Computed values

- ZrP2O6F2 in P-3m1, #164: rVV10 (remark: doubtful) harmonic mean of the directional hole effective masses 2.232 m_0
- Sc6AlN7 in R-3, #148: GGA-PBEsol ΔH_f -1.9 eV per atom
- K5AuBr4 in C2/m, #12: r²SCAN average volume per atom 36 A^3/atom
- RbAg3Te2 in P-3m1, #164: LDA (remark: doubtful: it relaxed to a cell whose proportions differ from the given one's by over 8%) ΔH_f -0.2 eV per atom